Ag3OsBr2F6 (space group C2/m) | r2SCAN | electrons per atom (filled shells, F 2p): 5.5 | band centre from the valence band top (filled shells, F 2p): -5.13 eV
intermetallic PdCu3Al4 (space group P4/mmm) | r2SCAN | electrons per atom (filled shells, Pd 4d): 9.4 | band centre from the Fermi level (filled shells, Pd 4d): -4.51 eV | electrons per atom (filled shells, Cu 3d): 9.7 | band centre from the Fermi level (filled shells, Cu 3d): -4.47 eV | electrons per atom (filled shells, Al 3p): 2.5 | band centre from the Fermi level (filled shells, Al 3p): -4.74 eV
orthorhombic potassium aluminate | r2SCAN | electrons per atom (filled shells, K 3p): 5.9 | band centre from the valence band top (filled shells, K 3p): -12.02 eV | electrons per atom (filled shells, Al 3p): 0.7 | band centre from the valence band top (filled shells, Al 3p): -2.65 eV | electrons per atom (filled shells, O 2p): 5.3 | band centre from the valence band top (filled shells, O 2p): -1.68 eV
Mn2Pd8S (space group P4/mmm) | r2SCAN | electrons per atom (filled shells, Mn 3d): 5.4 | band centre from the Fermi level (filled shells, Mn 3d): -2.89 eV | electrons per atom (filled shells, Pd 4d): 9.3 | band centre from the Fermi level (filled shells, Pd 4d): -2.78 eV | electrons per atom (filled shells, S 3p): 4.3 | band centre from the Fermi level (filled shells, S 3p): -6.21 eV
RhGeS (space group P21) | r2SCAN | electrons per atom (filled shells, Ge 4s): 1.5 | band centre from the valence band top (filled shells, Ge 4s): -8.20 eV | electrons per atom (filled shells, Ge 4p): 2.4 | band centre from the valence band top (filled shells, Ge 4p): -3.29 eV | electrons per atom (filled shells, Rh 4d): 8.1 | band centre from the valence band top (filled shells, Rh 4d): -2.98 eV
C10H18FN7STe (space group P-1) | r²SCAN+rVV10 | electrons per atom (filled shells, C 2p): 2.8 | band centre from the valence band top (filled shells, C 2p): -5.26 eV | electrons per atom (filled shells, H 1s): 0.7 | band centre from the valence band top (filled shells, H 1s): -5.32 eV | electrons per atom (filled shells, N 2p): 3.5 | band centre from the valence band top (filled shells, N 2p): -3.73 eV
yttrium nickel silicide YNiSi (space group P-6m2) | r2SCAN | electrons per atom (filled shells, Y 4d): 2.0 | band centre from the Fermi level (filled shells, Y 4d): -2.39 eV | electrons per atom (filled shells, Ni 3d): 8.9 | band centre from the Fermi level (filled shells, Ni 3d): -2.00 eV | electrons per atom (filled shells, Si 3p): 3.2 | band centre from the Fermi level (filled shells, Si 3p): -2.65 eV
thallium palladium plutonium sulfide TlPdPuS3 (space group Cmcm) | r2SCAN | electrons per atom (filled shells, Tl 6s): 1.8 | band centre from the Fermi level (filled shells, Tl 6s): -4.69 eV | electrons per atom (filled shells, Tl 6p): 0.9 | electrons per atom (filled shells, Pd 4d): 9.0 | band centre from the Fermi level (filled shells, Pd 4d): -2.63 eV | electrons per atom (filled shells, Pu 6d): 2.5